Simulation summary

| Compound | System | Method | Remark | Interfacial O–Mo contact density (O in the film, Mo in the electrode) [per nm²] | Minimum distance between O in the film and Mo in the electrode [Å] | ⟨d⟩ of O(film)–Mo(electrode) contacts [Å] | Interfacial N–Mo contact density (N in the film, Mo in the electrode) [per nm²] | Minimum distance between N in the film and Mo in the electrode [Å] | ⟨d⟩ of N(film)–Mo(electrode) contacts [Å] |
|---|---|---|---|---|---|---|---|---|---|
| orthorhombic (Pca2_1) ZrO2(001) ferroelectric capacitor with Mo(110) electrodes at zero bias | 8 cation planes thick, bcc Mo strained to fit the film, abrupt single-domain model, polarization counted from cubic fluorite, with 1/2 O removed and 1/2 N added for each outermost cation at its top interface, polarized away from the top interface, at the interface that the polarization points away from | r2SCAN+rVV10 | not checked against measurements | 8.8 | 2.07 | 2.16 | 11.3 | 2.07 | 2.13 |